First-principles data

1. hexagonal gallium nitride, $\mathrm{Mn_{Ga}}$–$\mathrm{H_{i}}$ pair, charge 0, spin 5/2, about C3v symmetry, nucleus: Ga with 4 N at 1.93 to 2.00 Å, 2.73 Å from the atom with the most spin, mean of 3 alike: hybrid DFT (HSE06) (remark: the isotropic part lacks core polarization) principal ⁶⁹Ga hyperfine value (smallest in size) 0.30 MHz, principal ⁶⁹Ga hyperfine value (middle in size) 1.17 MHz, principal ⁶⁹Ga hyperfine value (largest in size) 2.57 MHz